DFT results

DFT-r2SCAN predicts that a Nb substitutional on W in WO3 (space group P21/c, No. 14) (remark: this charge state isn't settled) has a Nb site-projected magnetic moment inside the PAW augmentation sphere, defect charge +2 of -0.02 μ_B.
DFT-r2SCAN predicts that Nb on Mg's site in MgO (space group Fm-3m) (remark: the spin is unsure) has a Nb site-projected magnetic moment inside the PAW augmentation sphere, defect charge 0 of 2.11 μ_B.